Crystal  Symmetry  Functional  Sommerfeld coefficient with SOC [mJ/(mol K²)]
KBi3  Pm-3m  PBEsol with the coupling to phonons, with spin-orbit coupling  26.25